Computed values

Compound & Symmetry & System & Functional & Remark & Surface energy [J/m2] \\
\hline
MnPdCaGe$_{2}$ & I$\bar{4}$m2, No. 119 & (1 0 0) surface, slab thickness = 6.2 Å & DFT-HSE06 & doubtful: it includes the strain energy of another functional's geometry & 1.17 \\